- Ti6Al2N (P-3m1): DFT-PBEsol N(E) within ~0.4 eV of EF 0.991 states/eV per atom
- Mo2NbTa2S10 (P1, #1), I on the S site (I_S) (site 5 of 10), 1 in 20: rev-vdW-DF2 (remark: doubtful: it includes the strain energy of another functional's geometry) ΔE_sub 0.57 eV
- rhombohedral As2Te3, sheet, 3 layers: DFT (LDA) (remark: doubtful: the gap is so narrow that the bands may be inverted) hole effective mass (harmonic mean over directions) 1.803 m_e
- SbSe2 (C2/m, #12), sheet, 4 layers: TASK conduction band minimum below the vacuum level 3.36 eV
- Zn2CdS3 (Cmc21, #36): PBEsol+D3 (remark: doubtful: it includes the strain energy of another functional's geometry) formation enthalpy -0.82 eV/atom
- fluorite NpO2, (110) surface plane, 3.8 Å film: DFT-HSE06 magnetic moment per atom 1.00 μB per atom
- TiIn2CaO6 (R3, #146): DFT-r2SCAN a 5.449 Å, c lattice constant 14.53 Å
- V2Nb (P63/mmc, #194), (10-10) surface plane, 13.1 Å film: HSE12s N(E) within ~0.2 eV of EF 0.668 states/eV per atom